Calculated properties

According to r²SCAN, the (100) face of Pb₂SnSeTe₂ [Imm2, no. 44] (4.4 Å film) has an ionization energy of 4.5 eV.
At the rSCAN level, the (11-20) surface of PdAu [R-3m] (7.0 Å film) (remark: doubtful: it includes the strain energy of another functional's geometry) shows a surface formation energy of 1.4 J m-2.
At the r2SCAN+rVV10 level, a two-dimensional crystal of WMoSeTe₃ [Pm, no. 6] (1 layer) (remark: doubtful) shows a conduction band minimum below the vacuum level of 4.0 eV.
At the RPBE level, a neutral Ta-site vacancy (V(Ta)) in K₂TaNbO₆ [Fm3̄m, no. 225] (40-atom cell, from the pure elements) (remark: doubtful: it includes the strain energy of another functional's geometry) shows a defect formation enthalpy ΔH_f of 16.7 eV.
According to GGA-PBE, the (001) face of MnFe₂ [Fmmm, no. 69] (18.1 Å film) has a density of states within about 0.2 eV of the Fermi energy of 1.205 states/eV per atom, a spin polarization ratio near the Fermi energy of 36.91 % and a max. atomic spin moment m_s of 2.310 μ_B.
According to GGA-PBE, Ge substituting for N (next to 2 Si) in Hf3Si3N8 [R3] (1 in 16) has a ΔE_sub of 4.3 eV.
According to GGA-PBEsol, the (0001) face of Cu₃Sn [P6₃/mmc, no. 194] (4.3 Å film) has an E_vac − E_F of 4.5 eV.
According to LAK, an Ag-for-Pd substitution (Ag(Pd)) (site 1 of 2) in Pd₃Li₃Al₂ [Pmm2, no. 25] (1 in 12) has a density of states within about 0.4 eV of the Fermi energy of 0.372 states/eV per atom.